Computed values

optB88-vdW gives a two-dimensional structure of W2S3Se (remark: doubtful) a CBM depth below vacuum of 3.65 eV.

PET-OMat-S (machine-learned potential) predicts that CdHF in F-43m has a mean atomic volume of 13.0 Å^3/atom.

MACE-MPA-0 (machine-learned potential) gives SnSi2Ge3 in P3m1 (-1.5% uniaxial strain along [1-100]) a mean atomic volume of 24.0 Å^3/atom.

DFT-PBE predicts that BaCaMn2O6 in P-6m2 has a mean atomic volume of 13.0 Å^3/atom.

DFT-PBE gives Zr5CrSb2 in I4/mcm a magnetization M of 0.00 Bohr magnetons per atom.

SCAN predicts that MgHgTe10 in C2/m has an electronic density of states near the Fermi level (within about 0.4 eV) of 0.293 states/eV per atom.

DFT-PBE predicts that PtSeTe in P3m1 (-1.2% uniaxial strain along [11-20]) has an electronic density of states near the Fermi level (within about 0.2 eV) of 0.305 states/eV per atom, a total energy per atom referenced to zero strain of 1.127 meV/atom and a σ_uniaxial (tensile > 0) of -1.231 GPa.

optB88-vdW predicts that Si4C3Ge in Cm (+2% uniaxial strain along [001], other dimensions held) has an electronic density of states near the Fermi level (within about 0.2 eV) of 0.112 states/eV per atom.

PBE0 gives YPbPI2 in P-6m2 a calculated direct band gap of 1.955 eV.

DFT-PBEsol gives HfSn2SiO8 in Cmm2 a vt (polycrystal) of 3.940 km s⁻¹ and a Debye temperature ΘD from the average sound velocity of 586.7 K.

MACE-MPA-0 (machine-learned potential) predicts that PbCaTi2O6 in P4/mmm has a mean atomic volume of 12.1 Å^3/atom.

DFT (LDA) predicts that CdHgS2 in P3m1 (+1.5% biaxial strain in the (0001) plane) has a mean atomic volume of 25.0 Å^3/atom.

DFT (LDA) gives Nb2AsP in Imm2 (remark: doubtful) an electronic density of states near the Fermi level (within about 0.2 eV) of 0.186 states/eV per atom.

SCAN gives a two-dimensional structure of Pt3TeSSe4 (remark: doubtful) a CBM depth below vacuum of 4.57 eV.

SevenNet-0 (machine-learned potential) gives KScBr4 in Cmmm (+1.5% shear strain between [001] and [100]) a total energy per atom referenced to zero strain of 0.326 meV/atom and a shear stress of 0.186 GPa.

PET-OMat-S (machine-learned potential) gives rocksalt GdN (+1% biaxial strain in the (110) plane, other dimensions held) a total energy per atom referenced to zero strain of 3.330 meV/atom and an average in-plane stress (tensile positive) of 3.358 GPa.

DFT-PBEsol gives BaSrHfGeO6 in F-43m (remark: doubtful) a directionally averaged hole effective mass (harmonic mean) of 1.136 mₑ.

revPBE predicts that W2SiGe3 in Cm (remark: doubtful: it includes the strain energy of another functional's geometry) has a ΔHf of 0.42 eV/atom.

DFT-PBE predicts that CdCuO2 in P4/mmm has a lowest zone-center optical phonon frequency (negative if imaginary) of -181.3 1/cm.

DFT-HSE06 predicts that In3AlP3As in P3m1 (+1.5% uniaxial strain along [0001], other dimensions held) has a calculated direct band gap of 1.234 eV.

PBE+U predicts that LiMn8O16 in P1 has a magnetization M of 1.00 Bohr magnetons per atom.

PET-OMAD-S (machine-learned potential) gives MgIr2O4 in Fd-3m a lowest zone-center optical phonon frequency (negative if imaginary) of 122.2 1/cm.

DFT-PBEsol gives Si2GeO6 in C222 (-2% uniaxial strain along [100]) a d_max from Si to its first coordination shell of 1.620 angstrom and an average strain perpendicular to the loading direction of 0.702 %.

PBE+D3(BJ) gives Pt3Se4Te2 in P-3m1 (-0.75% biaxial strain in the (0001) plane) a mean atomic volume of 21.1 Å^3/atom.

DFT-PBEsol gives InAlN2 in P3m1 (+1.5% uniaxial strain along [0001]) an average strain perpendicular to the loading direction of -0.391 %.

DFT-r2SCAN predicts that SnGe6Si in R3m (+2% biaxial strain in the (11-20) plane, other dimensions held) has an electronic density of states near the Fermi level (within about 0.2 eV) of 0.018 states/eV per atom.

DFT-HSE06 predicts that SnO2 in P4_2/nmc has a calculated direct band gap of 2.684 eV. Experiment gives SnO2 (P42/mnm) a band gap of 3.6 eV (bulk).

PBE+rVV10L gives Pb6SeS2Te3 in P31m a mean atomic volume of 38.9 Å^3/atom.

DFT-PBEsol predicts that TaW2N3 in Amm2 has a mean atomic volume of 10.3 Å^3/atom.

SevenNet-0 (machine-learned potential) predicts that GaAlBi2 in P-4m2 (+4.5% shear strain between [100] and [001]) has a total energy per atom referenced to zero strain of 2.582 meV/atom and a shear stress of 0.554 GPa.

RPBE predicts that TaCo2Ag in Fm-3m has a mean atomic volume of 14.0 Å^3/atom.

DFT-PBE gives RuNi3Si8 in P4/mmm a mass density of 5.028 g/cm³, an avg. NN distance rNN of 2.361 angstrom, a unit cell dimension a of 3.889 angstrom, a unit-cell edge length c of 10.96 angstrom and a ⟨dNN⟩ (Ru site, 8-fold coordination) of 2.433 angstrom.